{"compound": "Co3BeAl2", "space_group": "P-3m1", "method": "DFT-r2SCAN", "root-mean-square Fermi velocity [10⁵ m/s]": 6.23, "plasma frequency along a [eV]": 5.10, "plasma frequency along b [eV]": 5.10, "plasma frequency along c [eV]": 4.94}
{"compound": "MoRe3Al2", "space_group": "P4mm", "method": "DFT-r2SCAN", "root-mean-square Fermi velocity [10⁵ m/s]": 5.07, "plasma frequency along a [eV]": 4.71, "plasma frequency along b [eV]": 4.71, "plasma frequency along c [eV]": 2.94}
{"compound": "iron monoaluminide (FeAl)", "space_group": "R-3m", "method": "DFT-r2SCAN", "root-mean-square Fermi velocity [10⁵ m/s]": 2.94, "plasma frequency along a [eV]": 3.29, "plasma frequency along b [eV]": 3.29, "plasma frequency along c [eV]": 3.26}
{"compound": "Hf2GaAl", "space_group": "Amm2", "method": "DFT-r2SCAN", "root-mean-square Fermi velocity [10⁵ m/s]": 6.07, "plasma frequency along a [eV]": 4.27, "plasma frequency along b [eV]": 6.77, "plasma frequency along c [eV]": 3.83}
{"compound": "ReRh", "space_group": "Pbcm", "method": "DFT-r2SCAN", "root-mean-square Fermi velocity [10⁵ m/s]": 4.35, "plasma frequency along a [eV]": 4.65, "plasma frequency along b [eV]": 4.48, "plasma frequency along c [eV]": 5.18}
{"compound": "Co2TaAl", "space_group": "P6_3/mmc", "method": "DFT-r2SCAN", "root-mean-square Fermi velocity [10⁵ m/s]": 1.87, "plasma frequency along a [eV]": 0.77, "plasma frequency along b [eV]": 0.77, "plasma frequency along c [eV]": 0.79}
{"compound": "Ta2Co3Be", "space_group": "P63/mmc", "method": "DFT-r2SCAN", "root-mean-square Fermi velocity [10⁵ m/s]": 1.81, "plasma frequency along a [eV]": 2.46, "plasma frequency along b [eV]": 2.46, "plasma frequency along c [eV]": 2.82}
{"compound": "TaRuSi", "space_group": "Pnma", "method": "DFT-r2SCAN", "root-mean-square Fermi velocity [10⁵ m/s]": 2.92, "plasma frequency along a [eV]": 2.51, "plasma frequency along b [eV]": 3.00, "plasma frequency along c [eV]": 3.80}
{"compound": "LaNi2Ir3", "space_group": "Amm2", "method": "DFT-r2SCAN", "root-mean-square Fermi velocity [10⁵ m/s]": 2.94, "plasma frequency along a [eV]": 3.53, "plasma frequency along b [eV]": 3.91, "plasma frequency along c [eV]": 3.67}
{"compound": "L12 HfAl3", "space_group": "Pm-3m", "method": "DFT-r2SCAN", "root-mean-square Fermi velocity [10⁵ m/s]": 9.48, "plasma frequency along a [eV]": 7.38, "plasma frequency along b [eV]": 7.38, "plasma frequency along c [eV]": 7.38}
{"compound": "TaFeIr2Al2", "space_group": "P-3m1", "method": "DFT-r2SCAN", "root-mean-square Fermi velocity [10⁵ m/s]": 3.45, "plasma frequency along a [eV]": 3.02, "plasma frequency along b [eV]": 3.02, "plasma frequency along c [eV]": 2.85}
{"compound": "Co3AlSi5", "space_group": "Imm2", "method": "DFT-r2SCAN", "root-mean-square Fermi velocity [10⁵ m/s]": 6.17, "plasma frequency along a [eV]": 6.47, "plasma frequency along b [eV]": 6.09, "plasma frequency along c [eV]": 5.02}
{"compound": "SrCu2Si", "space_group": "Cmcm", "method": "DFT-r2SCAN", "root-mean-square Fermi velocity [10⁵ m/s]": 6.44, "plasma frequency along a [eV]": 4.45, "plasma frequency along b [eV]": 5.37, "plasma frequency along c [eV]": 5.27}
{"compound": "HfNi4Zn", "space_group": "F-43m", "method": "DFT-r2SCAN", "root-mean-square Fermi velocity [10⁵ m/s]": 2.88, "plasma frequency along a [eV]": 3.52, "plasma frequency along b [eV]": 3.52, "plasma frequency along c [eV]": 3.52}
{"compound": "WMnIr6", "space_group": "P-6m2", "method": "DFT-r2SCAN", "root-mean-square Fermi velocity [10⁵ m/s]": 3.80, "plasma frequency along a [eV]": 3.29, "plasma frequency along b [eV]": 3.29, "plasma frequency along c [eV]": 4.46}
{"compound": "Ta2NiCuAl2", "space_group": "C2/m", "method": "DFT-r2SCAN", "root-mean-square Fermi velocity [10⁵ m/s]": 3.17, "plasma frequency along a [eV]": 3.39, "plasma frequency along b [eV]": 3.44, "plasma frequency along c [eV]": 3.66}